First-principles data

r2SCAN ΔSCF on r2SCAN+rVV10 geometries run on OH-terminated α-cristobalite SiO₂(101) bearing 4.9 single Si–OH groups per square nanometer, surface Si atom (bonded to 3 O, and to C of the adsorbate; 1.4 Å below the adsorbate-free surface's top heavy atom) beside reacted CF2 (turned into CHF2O (with OH from the slab, on Si)), adsorbate coverage of 0.61 per nm² (remark: its lab check passed, but had no case like this; other products may be lower) finished: Si 2p3/2 XPS peak position on a binding-energy scale zeroed at the adsorbate-free surface's vacuum level and calibrated with one measured line = 108.31 eV, Si 2p3/2 CLS relative to the substrate component = -0.33 eV, ΔBE_initial(Si 2p3/2) vs. substrate peak = -0.19 eV, final-state contribution to the Si 2p3/2 core-level shift relative to the substrate peak = -0.14 eV
PBEsol ΔSCF on r2SCAN+rVV10 geometries run on clean NiSi(010) surface (indexed in Pnma with b as the shortest axis), surface Si atom (bonded to 4 Ni and Si, and to O of the adsorbate; level with the adsorbate-free surface's top heavy atom) beside intact adsorbed EtCOOH, adsorbate coverage of 0.89 per nm² (remark: its lab check passed, but had no case like this; the thin slab distorts; the surface is metastable, as it has a lower form; at best metastable, as a reacted form is lower; a bond of the surface opens) finished: BE(Si 2p3/2) relative to the Fermi edge with single-line experimental calibration = 99.87 eV, Si 2p3/2 CLS relative to the substrate component = 0.11 eV
PBEsol ΔSCF on r2SCAN+rVV10 geometries run on bare Si(100), with buckled dimers (p(2×2)), surface Si atom (bonded to 3 Si, and to Al of the adsorbate; 0.3 Å below the adsorbate-free surface's top heavy atom) beside reacted AlMeCl2 (split into AlCl2 (on Si) and CH3 (on Si)), coverage 0.85 per nm² (remark: its lab check passed, but had no case like this; other products may be lower) finished: Si 2p3/2 XPS peak position on a binding-energy scale zeroed at the adsorbate-free surface's vacuum level and calibrated with one measured line = 104.47 eV, Si 2p3/2 CLS relative to the substrate component = 0.13 eV
PBEsol ΔSCF on r2SCAN+rVV10 geometries run on NH₂/NH-terminated a-Si₃N₄ (4.3 NH₂ nm⁻², 4.3 NH nm⁻²), surface Si atom (bonded to 3 N, and to O of the adsorbate; 1.4 Å below the adsorbate-free surface's top heavy atom) beside intact adsorbed RuO4, adsorbate coverage of 0.86 per nm² (remark: its lab check passed, but had no case like this; one small patch, and a learned potential made the glass; the surface is metastable, as it has a lower form; a bond of the surface opens) finished: Si 2p3/2 XPS peak position on a binding-energy scale zeroed at the adsorbate-free surface's vacuum level and calibrated with one measured line = 105.49 eV, Si 2p3/2 CLS relative to the substrate component = 0.38 eV
r2SCAN ΔSCF on r2SCAN+rVV10 geometries run on 4H-SiC(0001), with one H on each top Si atom, surface Si atom (bonded to 3 C, and to Hf of the adsorbate; 0.1 Å above the adsorbate-free surface's top heavy atom) beside the adsorbed product of the step Si-H* + HfCl4 → Si-HfCl3* + HCl, coverage 1.02 per nm² (remark: its lab check passed, but had no case like this; the product may have lower forms) finished: Si 2p3/2 XPS peak position on a binding-energy scale zeroed at the adsorbate-free surface's vacuum level and calibrated with one measured line = 104.87 eV, Si 2p3/2 CLS relative to the substrate component = -0.76 eV, ΔBE_initial(Si 2p3/2) vs. substrate peak = -0.57 eV, final-state contribution to the Si 2p3/2 core-level shift relative to the substrate peak = -0.19 eV
RPBE ΔSCF on r2SCAN+rVV10 geometries run on O-precovered Ru(0001) (0.25 ML, hcp sites, 2×2), Si atom (bonded to 4 Cl) of intact adsorbed SiCl4, adsorbate coverage of 0.99 per nm² (remark: its lab check passed, but had no case like this; at best metastable, as a reacted form is lower) finished: BE(Si 2p3/2) relative to the Fermi edge with single-line experimental calibration = 103.14 eV
HSE06 ΔSCF on r2SCAN+rVV10 geometries run on non-crystalline Al₂O₃ carrying 7.2 fluorine atoms per nm² of surface, Si atom (bonded to 3 H and N; one of 3 alike) of intact adsorbed trisilylamine, adsorbate coverage of 0.90 per nm² (remark: its lab check passed, but had no case like this; one small patch, and a learned potential made the glass; the surface is metastable, as it has a lower form) finished: Si 2p3/2 XPS peak position on a binding-energy scale zeroed at the adsorbate-free surface's vacuum level and calibrated with one measured line = 107.96 eV
PBEsol ΔSCF on r2SCAN+rVV10 geometries run on adsorbate-free Mo(110), Si atom (in C3H9Si; bonded to 3 C, and to 3 Mo of the surface) of the adsorbed product of the step SiHMe3 → SiMe3* + H*, adsorbate coverage of 0.89 per nm² (remark: its lab check passed, but had no case like this; the product may have lower forms) finished: BE(Si 2p3/2) relative to the Fermi edge with single-line experimental calibration = 99.87 eV
r2SCAN ΔSCF on r2SCAN+rVV10 geometries run on bare, unpassivated (110) RuAl, Si atom (in SiH; bonded to H, and to 2 Ru of the surface) of reacted SiH3 (split into SiH (on Ru) and 2 × H (on Ru)), adsorbate coverage of 1.00 per nm² (remark: its lab check passed, but had no case like this; other products may be lower) finished: BE(Si 2p3/2) relative to the Fermi edge with single-line experimental calibration = 99.20 eV
r2SCAN ΔSCF on r2SCAN+rVV10 geometries run on clean CoSi₂(111) with the surface stacking sequence Si/Co/Si, surface Si atom (bonded to 3 Co and Si, and to O of the adsorbate; 0.1 Å above the adsorbate-free surface's top heavy atom) beside intact adsorbed Co(CO)3(NO), adsorbate coverage of 0.91 per nm² (remark: its lab check passed, but had no case like this; at best metastable, as a reacted form is lower) finished: BE(Si 2p3/2) relative to the Fermi edge with single-line experimental calibration = 99.45 eV, Si 2p3/2 CLS relative to the substrate component = 0.06 eV, ΔBE_initial(Si 2p3/2) vs. substrate peak = 0.14 eV, final-state contribution to the Si 2p3/2 core-level shift relative to the substrate peak = -0.08 eV
PBEsol ΔSCF on r2SCAN+rVV10 geometries run on bare C54-TiSi2(001), Si atom (bonded to 3 Cl and Si) of intact adsorbed Si2Cl6, coverage 0.64 per nm² (remark: its lab check passed, but had no case like this; the thin slab distorts; the surface is metastable, as it has a lower form; partly dissociated, with a bond stretched by over 18%; at best metastable, as a reacted form is lower; a bond of the surface opens) finished: BE(Si 2p3/2) relative to the Fermi edge with single-line experimental calibration = 102.11 eV, Si 2p3/2 CLS relative to the substrate component = 2.96 eV
r2SCAN ΔSCF on r2SCAN+rVV10 geometries run on GaAs(110) with coadsorbed OH and H, one on each first-layer Ga and As atom, respectively, Si atom (in C3H9Si; bonded to 3 C, and to O of the surface) of the adsorbed product of the step O-H* + SiMe3(NMe2) → O-SiMe3* + HNMe2, adsorbate coverage of 0.74 per nm² (remark: its lab check passed, but had no case like this; the surface is metastable, as it has a lower form; the product may have lower forms) finished: Si 2p3/2 XPS peak position on a binding-energy scale zeroed at the adsorbate-free surface's vacuum level and calibrated with one measured line = 105.09 eV
RPBE ΔSCF on r2SCAN+rVV10 geometries run on adsorbate-free Cu(111), Si atom (in Cl3Si; bonded to 3 Cl, and to Cu of the surface) of reacted SiCl4 (split into Cl3Si (on Cu) and Cl (on Cu)), adsorbate coverage of 1.14 per nm² (remark: its lab check passed, but had no case like this; other products may be lower) finished: BE(Si 2p3/2) relative to the Fermi edge with single-line experimental calibration = 101.39 eV
PBEsol ΔSCF on r2SCAN+rVV10 geometries run on bare GaN(10-10), Si atom (in C2H6ClSi; bonded to 2 C and Cl, and to N of the surface) of reacted SiMe3Cl (split into C2H6ClSi (on Ga and N) and CH3 (on Ga)), coverage 1.01 per nm² (remark: its lab check passed, but had no case like this; other products may be lower) finished: Si 2p3/2 XPS peak position on a binding-energy scale zeroed at the adsorbate-free surface's vacuum level and calibrated with one measured line = 106.68 eV
r2SCAN ΔSCF on r2SCAN+rVV10 geometries run on clean (100) facet of the cubic polymorph of TaN (distorted structure), Si atom (bonded to 4 H, and to N of the surface) of intact adsorbed SiH4, adsorbate coverage of 0.65 per nm² (remark: its lab check passed, but had no case like this; the thin slab distorts; the surface is metastable, as it has a lower form; the slab is probably too thin, so it may be 0.4 eV off; at best metastable, as a reacted form is lower) finished: BE(Si 2p3/2) relative to the Fermi edge with single-line experimental calibration = 101.56 eV
PBEsol ΔSCF on r2SCAN+rVV10 geometries run on bare Si0.5Ge0.5(100), with buckled dimers (p(2×2)), surface Si atom (bonded to Si and 3 Ge; 1.6 Å below the surface's top heavy atom) (remark: one random arrangement of the alloy) finished: Si 2p3/2 BE (vs. E_vac, one-point calibration to experiment) = 104.26 eV, Si 2p3/2 CLS relative to the substrate component = -0.03 eV
HSE06 ΔSCF on r2SCAN+rVV10 geometries run on hydroxylated rutile SnO2(110), with 4.7 terminal OH and 4.7 bridging OH per nm², Si atom (in C3H9Si; bonded to 3 C, and to O of the surface) of the adsorbed product of the step O-H* + SiMe3(NMe2) → O-SiMe3* + HNMe2, adsorbate coverage of 0.78 per nm² (remark: its lab check passed, but had no case like this; the product may have lower forms) finished: Si 2p3/2 XPS peak position on a binding-energy scale zeroed at the adsorbate-free surface's vacuum level and calibrated with one measured line = 105.53 eV